Calculated properties

Within hybrid DFT (HSE06), HfI2Br2 (space group #13) is found to have a computed min. direct gap of 3.35 eV.
Within DFT (PBE), Fe3Pd (space group #223) is found to have a magnetic moment of 2.2 μ_B/atom.